DFT results

Mg4IrRh3 (R-3m, No. 166) / optB88-vdW / DOS near EF (about ±0.2 eV) 0.722 states/eV per atom
Mn4AuC2As (P-6m2), Ti substituting for Mn (site 1 of 2), 1 in 16 / DFT (PBEsol) / DOS near EF (about ±0.4 eV) 0.573 states/eV per atom / spin polarization P close to the Fermi level -17.38 % / net spin magnetization integrated over the cell 30.32 μ_B / largest local spin magnetic moment μ_spin 2.178 μ_B
KNaPdS2 (Cmc21, No. 36) / DFT-LDA / me* 0.68 mₑ
MnCo2Bi3S6 (C2/m, No. 12) / PET-OMat-S (machine-learned potential) / formation energy from the elements -0.35 eV atom⁻¹
Sc3Co2Pd (P4/mmm, No. 123), neutral cobalt antisite on the palladium site (Co_Pd), 24-atom cell / r2SCAN meta-GGA / mean outward displacement of first-shell atoms from the defect site -0.022 Å / max. displacement of host atoms 0.038 Å
LaCoGe3 (I4mm, No. 107), gallium replacing germanium (Ga_Ge) (5-fold site), 1 in 15 / HSEsol / DOS near EF (about ±0.4 eV) 0.263 states/eV per atom
ZrTi4Ir (C2/m), Mo substituting for Ti (13-fold site), 1 in 24 / DFT (PBEsol) / substitutional energy -0.06 eV
Cd6SSe2Te3 (C222, No. 21), nitrogen replacing selenium (N_Se), 1 in 4 / HSE06 hybrid DFT / calculated energy gap between occupied and unoccupied states 0.000 eV